- I4/mcm CoSn2(100) on Fm-3m HfO2(111): r2SCAN+rVV10 with HSE06 band edges (remark: this method failed a lab check: a barrier's change between two metals on one substrate) E$_c$ − E$_F$ at the interface 1.86 eV, E$_F$ − E$_v$ at the interface 3.57 eV
- Bi/InAlP$_2$ (001) Schottky junction: r2SCAN with HSE06 band edges (remark: this method failed a lab check: a barrier's change between two contacts on one III–V crystal; this method failed a lab check: a barrier's change between two nitrides or other such compounds on Si or Ge) E$_c$ − E$_F$ at the interface 1.16 eV, E$_F$ − E$_v$ at the interface 1.07 eV